Within r²SCAN+D3(BJ), a 2D sheet of monoclinic Zr$_{3}$S$_{2}$Se$_{4}$ (space group C2/m) (2 ML) (remark: doubtful) is found to have a m$_{e}$* of 0.45 m0. A 2D sheet of monoclinic tellurium(VI) oxide (space group C2/m) (1 ML) was studied in r²SCAN+D3(BJ), where its m$_{e}$* equals 0.50 m0.